Calculated properties

Crystal & Symmetry & Functional & Remark & Mixing energy relative to MgSiN$_{2}$ and MgSnN$_{2}$ in the P3m1 structure [meV atom⁻¹] \\
\hline
Mg$_{4}$SnSi$_{3}$N$_{8}$ & P3m1, No. 156 & DFT (PBE) & doubtful: it includes the strain energy of another functional's geometry & -3.836 \\